Q: What does GGA-PBEsol give for ZnS (space group P42/mnm)?
A: The formation energy is -0.76 eV per atom.
As measured, ZnS (phase not stated) has a formation enthalpy of -205.6 kJ/mol (298 K).

Q: What does GGA-PBEsol give for MgCuZn2Se4 (space group I-42m) (-2% uniaxial strain along [100])?
A: The energy relative to the unstrained cell is 0.631 meV/atom and the uniaxial stress, positive in tension is -0.370 GPa.

Q: What does rVV10 give for MoBr4 (space group C2/m) (-0.8% uniaxial strain along [001])?
A: The largest spin moment on one atom is 0.754 μB, the energy relative to the unstrained cell is 0.137 meV/atom and the uniaxial stress, positive in tension is -0.132 GPa.

Q: What does HSE06+D3(BJ) give for C16H11ClO (space group P1) (remark: doubtful)?
A: The electron effective mass is 5.54 electron masses.

Task: estimate the LDA result for Zn4SSe2Te (space group Pmm2) (remark: doubtful).
Answer: hole mass (harmonic mean over directions) 0.416 m_e

Q: What does r2SCAN+rVV10 give for Ta3Co4Ge2Si2 (space group Immm) (on the lattice of Zr3Co4Ge2Si2)?
A: The density of states within about 0.4 eV of the Fermi level is 0.534 states/eV per atom.

Q: What does rev-vdW-DF2 give for InPS2Se2 (space group P1)?
A: The calculated band gap is 1.59 eV.

Q: What does HSE give for RbY2TlSe4 (space group P-6m2)?
A: The lattice constant a is 4.187 Å, the lattice constant c is 15.74 Å, the density is 5.443 g/cm³ and the mean distance to the nearest neighbour is 3.007 Å.

Task: estimate the GGA-PBEsol result for chalcopyrite AgInSe2 (+0.5% biaxial strain in the (110) plane).
Answer: energy relative to the unstrained cell 0.306 meV/atom and mean in-plane stress, positive in tension 0.376 GPa

Q: What does GGA-PBEsol give for Cr3B2 (space group P4/mbm)?
A: The formation energy is -0.48 eV per atom.

Task: estimate the r²SCAN result for In4AsSb3 (space group I-42m).
Answer: elastic constant C44 31.03 GPa, Poisson's ratio (Hill average) 0.282, Vickers hardness (empirical estimate) 3.572 GPa, longitudinal speed of sound in a polycrystal 3.737 km/s, transverse speed of sound in a polycrystal 2.059 km/s and elastic Debye temperature 212.0 K

Q: What does BLYP give for Pb3BiO6 (space group R-3)?
A: The density of states within about 0.2 eV of the Fermi level is 0.232 states/eV per atom.